Within DFT (PBEsol), Sr2TaTiO6 (Fm-3m, #225) (remark: doubtful: the cell and its end members may not have kept one structure) is found to have an alloy formation enthalpy from the Pm-3m parent compounds SrTiO3 and SrTaO3 of -48.52 meV per atom.

Within r2SCAN+D3(BJ), In3BN4 (P-43m, #215) (remark: doubtful: it includes the strain energy of another functional's geometry) is found to have an alloy formation enthalpy from the F-43m parent compounds BN and InN of 323.1 meV per atom.

Ti3CoPd2Ge3 (Amm2, #38) was studied in DFT (PBE), where its ΔH_f equals -0.64 eV per atom.

Within DFT (PBEsol), a (100)-oriented film of titanium monosilicide (TiSi) (about 7 Å thick, with Zr for the outermost Ti) is found to have a work function Φ of 3.61 eV.

Within DFT (PBE), a P-for-C substitution (P_C) (6-fold site) in Ti4C3 (R-3m, #166) (1 in 12) is found to have a length of lattice vector a of 3.580 Å, a lattice constant c of 24.78 Å, an average bond length at the dopant site (6 nearest neighbors) of 2.441 Å and a change in cell volume per atom of 3.069 %.

Within PET-OMat-S+D3(BJ) (machine-learned potential), a Cl-for-Se substitution (Cl_Se) (site 2 of 2) in ordered InTe0.25Se0.5S0.25 (P3m1, #156) (1 in 8) is found to have an energy of substitution of -0.29 eV.

A Mn-for-Cd substitution (Mn_Cd) in cadmium telluride (CdTe) (1 in 16) was studied in DFT (PBEsol), where its energy of substitution equals 0.90 eV.

Within DFT-LDA, a S-for-N substitution (S_N) (site 1 of 8) in ordered Sn1.5GeSi0.5N4 (Pm, #6) (6.25% S) (remark: doubtful: the moment doesn't fit the electron count, so bands are partly filled on this k-mesh) is found to have a computed widest gap in the density of states around E_F of 0.334 eV and a computed HOMO-LUMO gap of 0.000 eV.

Within r2SCAN+D3(BJ), a sheet of GaNbS2Se2 (Pm) (1 layer) (remark: doubtful) is found to have a valence band maximum below the vacuum level of 5.68 eV.

Within DFT (PBE), Mn3CuAu2Sn2 (Amm2, #38) (remark: doubtful: the cell and its end members may not have kept one structure) is found to have an alloy formation enthalpy from the Amm2 parent compounds Mn3Cu3Sn2 and Mn3Au3Sn2 of 8.132 meV per atom.

Within optB88-vdW, CuPt-ordered Ga0.5Al0.5As(11-20) (16.0 Å film) is found to have an electron affinity χ of 4.36 eV.

Pb3SnO4 (Pm, #6) was studied in rev-vdW-DF2, where its ΔH_f equals -1.29 eV per atom.